DFT results

Crystal  Space group  System  Method  Computed energy gap [eV]
Ag2 Au4 La5 Y1  #107  -  AM05  0.00
C1 Ge6 Si1  #156  under biaxial strain of +1.5% in the (0001) plane, other dimensions fixed  HSE06 hybrid DFT  0.00